Q: What does SevenNet-l3i5 (machine-learned potential) give for Au2TiSc (Pmm2, #25) ((3,3) superlattice)?
A: The Hill-averaged shear modulus GH is 21.84 GPa, the Young's modulus (Voigt–Reuss–Hill average) is 61.50 GPa, the Poisson's ratio (Voigt–Reuss–Hill average) is 0.408, the polycrystalline longitudinal sound velocity is 3.606 km/s, the polycrystalline transverse sound velocity is 1.421 km/s and the θD^el is 180.7 K.

Task: estimate the WC result for LuY (P-6m2, #187) ((3,3) superlattice).
Answer: electronic density of states near the Fermi level (within about 0.4 eV) 1.635 states/eV per atom